DFT results

With rSCAN, we obtain for Ga$_2$AlPSb$_2$ (I$\bar{4}$m2) a hole effective mass (harmonic mean over directions) of 0.151 m0. With PBEsol, we obtain for LiF (Fm-3m) (remark: doubtful) a hole effective mass (harmonic mean over directions) of 2.302 m0. With LDA, we obtain for half-Heusler TiNiGe (F-43m) a hole effective mass (harmonic mean over directions) of 0.884 m0, a Hill-averaged shear modulus G$_H$ of 96.25 GPa, a polycrystalline Young's modulus (Hill) of 244.0 GPa, a second-order elastic constant C$_{11}$ of 286.8 GPa and a second-order elastic constant C$_{12}$ of 118.7 GPa. Calculations on ordered Hg$_{0.5}$Zn$_{0.5}$S$_{0.5}$Se$_{0.5}$ (R3m) with r²SCAN+rVV10 (remark: doubtful: the gap is so narrow that the bands may be inverted) yield a hole effective mass (harmonic mean over directions) of 0.102 m0.